Calculated properties

r2SCAN predicts that a (301)-oriented surface of NaY₁₄Ga₃S₁₂ [Cm] (remark: on the second side of (301), N next to Y, H to Ga and Y) has a barrier to splitting adsorbed NH3 in r2SCAN of 0.91 eV, a transition-state energy for splitting NH3 in r2SCAN of -0.08 eV and an energy of NH3's fragments side by side in r2SCAN of -1.03 eV.
r2SCAN predicts that the (010) surface of CoSc5Se5 [C2/m] (remark: on (010), N next to Co and Sc, H to Co) has a barrier to splitting adsorbed NH3 in r2SCAN of 0.24 eV and a transition-state energy for splitting NH3 in r2SCAN of -0.82 eV.
r2SCAN predicts that the (01-18) surface of LaZr3C2N2 [R-3m] (remark: on (01−18), nearest to N) has a barrier to splitting adsorbed NH3 in r2SCAN of 0.34 eV and a transition-state energy for splitting NH3 in r2SCAN of -0.39 eV.
r2SCAN predicts that a (130)-oriented surface of YCr₄C₄ [I4/m] (remark: on (130), N next to Y, H to C and Y) has a barrier to splitting adsorbed NH3 in r2SCAN of 0.86 eV and a transition-state energy for splitting NH3 in r2SCAN of -0.1 eV.
r2SCAN gives a (100)-oriented surface of Ba₅Ge₃O [P4/ncc] (remark: on (100), N next to Ba, H to Ba and Ge) a barrier to splitting adsorbed NH3 in r2SCAN of 0.66 eV and a transition-state energy for splitting NH3 in r2SCAN of -0.04 eV.
r2SCAN gives the (10-12) surface of Y2HfN3 [P-3m1] (remark: on (10−12), N next to Y, H to N and Y) a barrier to splitting adsorbed NH3 in r2SCAN of 0.47 eV and a transition-state energy for splitting NH3 in r2SCAN of -0.26 eV.
r2SCAN gives the (111) surface of LuNi4Ag [F-43m] (remark: on the Ni side of (111), nearest to Ni) a barrier to splitting adsorbed NH3 in r2SCAN of 0.64 eV, a barrier to splitting gaseous NH3 in r2SCAN of 0.04 eV, an energy of NH3's fragments side by side in r2SCAN of -1.34 eV and a transition-state energy for splitting NH3 in r2SCAN of 0.04 eV.
r2SCAN gives the (10-10) surface of NiAs-type ScTe [P63/mmc] (remark: on (10−10), next to Sc) a barrier to splitting adsorbed NH3 in r2SCAN of 1.20 eV, a barrier to splitting gaseous NH3 in r2SCAN of 0.13 eV, an energy of NH3's fragments side by side in r2SCAN of -1.29 eV and a transition-state energy for splitting NH3 in r2SCAN of 0.13 eV.
r2SCAN predicts that the (100) surface of GaAl3As4 [P-43m] (remark: on (100), N next to Al, H to As) has a barrier to splitting adsorbed NH3 in r2SCAN of 0.68 eV, a transition-state energy for splitting NH3 in r2SCAN of -0.61 eV and an energy of NH3's fragments side by side in r2SCAN of -1.22 eV.
r2SCAN gives the (0001) surface of hexagonal Mn5Si3 [P63/mcm] (remark: on (0001), next to Mn) a barrier to splitting adsorbed NH3 in r2SCAN of 1.17 eV, a transition-state energy for splitting NH3 in r2SCAN of -0.05 eV and an energy of NH3's fragments side by side in r2SCAN of -0.79 eV.
r2SCAN predicts that the (100) surface of Ca3ZnO [Pm-3m] (remark: on the Ca2O side of (100), N next to Ca, H to Ca and O) has a barrier to splitting adsorbed NH3 in r2SCAN of 0.73 eV, a barrier to splitting gaseous NH3 in r2SCAN of 0.08 eV and a transition-state energy for splitting NH3 in r2SCAN of 0.08 eV.
r2SCAN predicts that a (010)-oriented surface of LuTiO₃ [Cc] (remark: on (010), N next to Ti, H to O and Ti) has a barrier to splitting adsorbed NH3 in r2SCAN of 0.80 eV and a transition-state energy for splitting NH3 in r2SCAN of -0.3 eV.
r2SCAN predicts that the (110) surface of Y5GaTe4 [P-1] (remark: on (110), N next to Y, H to Ga and Y) has a barrier to splitting adsorbed NH3 in r2SCAN of 1.04 eV, an energy of NH3's fragments side by side in r2SCAN of -0.98 eV and a transition-state energy for splitting NH3 in r2SCAN of -0.02 eV.
r2SCAN predicts that a (101̄4)-oriented surface of Sr₆PbGeO₂ [R32] (remark: on (10−14), N next to Sr, H to O and Sr) has a barrier to splitting adsorbed NH3 in r2SCAN of 0.11 eV and a transition-state energy for splitting NH3 in r2SCAN of -0.57 eV.
r2SCAN predicts that a (101̄0)-oriented surface of HoNi₄In [P6₃mc] (remark: on (10−10), N next to Ho, H to Ho and Ni) has a barrier to splitting adsorbed NH3 in r2SCAN of 0.74 eV and a transition-state energy for splitting NH3 in r2SCAN of -0.4 eV.
r2SCAN predicts that the (001) surface of Y5SnTe4 [I4/m] (remark: on (001), N next to Y, H to Sn and Y) has a barrier to splitting adsorbed NH3 in r2SCAN of 1.31 eV, a barrier to splitting gaseous NH3 in r2SCAN of 0.26 eV and a transition-state energy for splitting NH3 in r2SCAN of 0.26 eV.